DFT results

Task: estimate the HSE06 result for the (11-20) facet of CoAgCu2 (R3m) (3.9 Å film).
Answer: work function 4.14 eV

Q: What does r2SCAN+SOC give for the (100) facet of BaMgAg (P4/nmm) (9.4 Å film)?
A: The work function is 2.74 eV.